{"formula": "Sc2Pt2Ag", "sg": "P4/mbm", "xc": "r²SCAN", "nearest-neighbour Sc–Pt distance [angstrom]": 2.70, "nearest-neighbour Pt–Ag distance [angstrom]": 2.90}